amorphous InGaZnO4 (cooled at 270 K/ps), O atom (bonded to 2 In and 1 Ga; 2.98 Å from the defect) at an O vacancy holding two H (charge 0; as two H on metals; the missing O was bonded to 2 In and 1 Ga; nearest metals Ga at 1.8 Å, In at 2.3 Å, Zn at 2.8 Å, In at 2.9 Å and Zn at 3.5 Å) by r2SCAN (remark: such values missed their lab check; a learned potential made the glass; includes a lasting rearrangement of the glass) => NQCC C_Q for ¹⁷O 5.41 MHz, asymmetry parameter of the nuclear quadrupole interaction 0.25